Computed values

formula, system, functional, remark, result
bare (0001)-oriented titanium surface, "ordered monolayer of the thiol C6H6S (R-SH → RS* + ½ H2, R = phenyl)", optB88-vdW on rev-vdW-DF2 geometries, "not checked against measurements; r2SCAN+rVV10's magnetism here may be an artefact; a small difference, which magnifies errors; at one density or more, a ring has leant over, and binds through its carbons; at one density or more, without spin, though the layer may be magnetic; at one density or more, a packing with broken molecules is lower, so the layer may not last", ΔE_rxn per additional molecule for a coverage change from 3.85 to 4.49 nm⁻² (exothermic if negative) -1.2 eV
monoclinic ZrO₂, "C–Y complex (C(O)–Y(Zr)), +3 charge state, on the oxygen site with 3 zirconium neighbors between 2.05 and 2.16 Å", DFT-r2SCAN, such values missed their lab check, initial-state O 1s core-level binding energy shift relative to the pristine crystal for an atom 1.5 Å from the defect center 3.08 eV; initial-state O 1s core-level binding energy shift relative to the pristine crystal for an atom 2.0 Å from the defect center 0.43 eV; initial-state O 1s core-level binding energy shift relative to the pristine crystal for an atom 2.4 Å from the defect center 0.46 eV; initial-state O 1s core-level binding energy shift relative to the pristine crystal for an atom 2.9 Å from the defect center 2.92 eV; initial-state O 1s core-level binding energy shift relative to the pristine crystal for an atom 3.0 Å from the defect center 0.42 eV; initial-state O 1s core-level binding energy shift relative to the pristine crystal for an atom 3.1 Å from the defect center 0.39 eV